First-principles data

When substitutional Sn on the Zn site (6-fold site) in Y$_2$AuZn$_5$ in P2$_1$/m, #11 (sublattice concentration 1/20) is calculated with GGA-PBEsol, the substitution energy is -0.17 eV.
We ran r²SCAN on substitutional Hg on the In site (site 3 of 5) in In$_5$Ga$_2$P$_3$Sb$_4$ in Cm, #8 (sublattice concentration 1/15) and found that its substitution energy is 0.85 eV.
When Ga substituting for Au in CrPt6Au in P4/mmm (1 in 4) is calculated with OFR2 (remark: doubtful: it includes the strain energy of another functional's geometry), the substitution energy is -1.74 eV.
We ran PET-OMAD-S (machine-learned potential) on Ge substituting for Ga in Zr6GaBi in Pm-3 (1 in 4) and found that its substitution energy is -0.47 eV.
When substitutional As on the P site in BaSiP$_2$O$_8$ in C2/m, #12 (sublattice concentration 1/8) is calculated with HSE (remark: doubtful: two programs disagree under PBEsol), the substitution energy is 4.26 eV.
We ran SOGGA on substitutional Al on the Zn site (site 1 of 2) in ordered Mg$_{0.2}$Zn$_{0.8}$Te in I-4m2, #119 (sublattice concentration 1/12) (remark: doubtful: it includes the strain energy of another functional's geometry) and found that its substitution energy is 1.36 eV.
We ran r²SCAN on substitutional Re on the Sb site in famatinite-type Cu$_3$SbSe$_4$ (sublattice concentration 1/4) and found that its substitution energy is 0.97 eV.
We ran MS1 on substitutional vanadium on the Ti site (12-fold site) in Ti$_3$B$_2$ in P4/mbm, #127 (sublattice concentration 1/18) (remark: doubtful: it includes the strain energy of another functional's geometry) and found that its substitution energy is -0.29 eV.